First-principles data

We ran DFT-r2SCAN on erbium silicide (ErSi2) (space group Cmcm) and found that its CIELAB lightness L* is 74, its colour parameter a* is 3, its b* value is 1 and its CIE 1976 a,b chroma is 3.